Computed values

| crystal | symmetry | case | theory | remark | result |
|---|---|---|---|---|---|
| Ga3AlBAs5 | Imm2 | (1 0 0) slab, 3.8 Å film | r2SCAN | - | average nearest-neighbor distance ⟨dNN⟩ 2.280 angstrom; z_max − z_min of the slab's atomic positions 5.273 angstrom; smallest interatomic separation 1.980 angstrom |
| Cu4ICl3 | P-43m | - | PBEsol | - | enthalpy of formation -0.4 eV atom⁻¹ |
| Si5C3 | P3m1 | neutral C-on-Si antisite (site 5 of 5), 32-atom cell, Si-rich | PET-MAD-S 1.6 (machine-learned potential) | - | E_f 3.8 eV |
| Ga4PAs3 | Pm | Ge-for-As substitution (site 5 of 6), 1 in 12 | r2SCAN | - | substitution energy 1.4 eV |
| Y2LuScO6 | P-6m2 | (11-20) surface, 5.4 Å film | MACE-MPA-0 (machine-learned potential) | - | surface energy 1.3 J m-2 |
| TaAs2 | - | (101) thin film, about 10 Å thick, with Ge for the outermost As | r2SCAN | - | calculated VBM–CBM gap 0.0 eV |
| Ti2Co3Ir3 | R-3m | - | PBEsol | - | bulk modulus B 280 GPa |
| In5Ga3As8 | P3m1 | neutral As-on-Ga antisite, 32-atom cell, from the pure elements | r2SCAN | - | E_f 1.9 eV |
| Ca5Bi3O12 | P-62m | neutral O vacancy (3-fold site), 40-atom cell, from the pure elements | WC | doubtful: it includes the strain energy of another functional's geometry | E_f 1.8 eV |
| SrCa3Zn | Cm | neutral Zn-on-Sr antisite (12-fold site), 30-atom cell, from the pure elements | PET-OMAD-S (machine-learned potential) | - | E_f 0.6 eV |
| Nb2WS5Se | Cm | - | rVV10 | - | DOS near EF (about ±0.4 eV) 0.629 states/eV per atom |
| orthorhombic SrCuO2 | - | (1 0 0) slab, 5.4 Å film | HSE06 | - | DOS near EF (about ±0.2 eV) 0.274 states/eV per atom |